Simulation summary

Q: What does LDA give for Li4Ba2Ca2Sb3As (Cm) (remark: doubtful: it includes the strain energy of another functional's geometry)?
A: The alloy formation enthalpy from the P-3m1 parent compounds Li2BaCaAs2 and Li2BaCaSb2 is 9.935 meV/atom.